Calculated properties

crystal, system, method, remark, favored charge state with the Fermi energy at the 4H-SiC VBM [e], equilibrium charge state at E_F = E_C in 4H-SiC [e]
an O vacancy with added 2 H near the interface of nitrided SiO2 on the polar faces of 4H-SiC, "0.9 Å into the amorphous SiO2 from interface 1, the Si face, (0001), of 4H-SiC against nitrided SiO2", HISS, one site in one model; shallow levels aren't counted, 2, 0.00